Computed values

PdNi5 (P-62m) was studied in r²SCAN, where its magnetic moment per atom equals 0.66 μB/atom.
A neutral S monovacancy (V_S) in PtS2 (Fd-3m) (24-atom cell) was studied in HSE06, where its average outward breathing displacement of the defect's nearest neighbours equals -0.023 Å and its largest displacement of a host atom equals 0.068 Å.
Within TASK, the (10-10) surface of Be2Re (P63/mmc) (11.3 Å film) is found to have a work function φ of 4.25 eV.
A neutral Bi monovacancy (V_Bi) in K4CdBi2 (R-3m) (28-atom cell) was studied in HSE06, where its calculated largest spacing between adjacent energy levels near the Fermi level equals 0.833 eV, its total spin moment per cell equals 1 μ_B and its max. atomic spin moment ms equals 0.051 μ_B.
Within PBEsol, a neutral As monovacancy (V_As) (next to 3 Al and 1 In) in InAlAsSb (R3m) (32-atom cell) (remark: doubtful) is found to have a total spin moment per cell of 0.317 μ_B and a max. atomic spin moment ms of 0.026 μ_B.
Within HSE06, a neutral Cd interstitial in CdIn2GeN4 (I-42m) (32-atom cell) is found to have a calculated largest spacing between adjacent energy levels near the Fermi level of 0.731 eV and a calculated ε(lowest unoccupied) − ε(highest occupied) of 0.000 eV.
Within r²SCAN, a Cd atom occupying a vanadium lattice site (Cd_V) in rutile VO2 (1 in 8) is found to have a lattice constant a of 4.638 Å, a unit cell dimension c of 2.945 Å, an average distance from the dopant site to its 6 nearest neighbors of 2.193 Å and a lattice volume change on a per-atom basis of 8.431 %.
Within rev-vdW-DF2, La2ScPt4Al3 (P-4m2) is found to have a D(E) averaged from about 0.4 eV below to about 0.4 eV above EF of 0.727 states/eV per atom.